The etch step (*O)SiF3 + CH2F2(g) → *OCH2F + SiF4(g) (CH2F2 breaking the last Si-O back bond; once the site has reacted with 2 HF) on amorphous SiO2 with 4.1 OH per nm² (at the Si that starts bonded to F at 1.56, F at 1.57, F at 1.57 and O at 1.60 Å, whose 1.60 Å bond breaks, 1.45 nm² cell) was studied in transition-state theory on HSE06-D3(BJ)//r2SCAN+rVV10 with a ωB97M-V cluster correction (remark: r2SCAN+rVV10 missed its lab check on barriers; one patch of a glass that a learned potential made; one site of one small amorphous model; the surface is metastable, as it has a lower form), where its log10 of the rate of crossing the barrier in s⁻¹ (from the gas at 1 Torr, per free site, 25 °C) equals -29.7, its log10 of the rate of crossing the barrier in s⁻¹ (from the gas at 1 Torr, per free site, 250 °C) equals -16.5, its log10 of the rate of crossing the barrier in s⁻¹ (from the gas at 1 Torr, per free site, 600 °C) equals -9.2, its log10 of the rate constant of crossing the barrier in s⁻¹ (from the adsorbed state, 25 °C) equals -23.5, its log10 of the rate constant of crossing the barrier in s⁻¹ (from the adsorbed state, 250 °C) equals -8.6 and its log10 of the rate constant of crossing the barrier in s⁻¹ (from the adsorbed state, 600 °C) equals -0.6.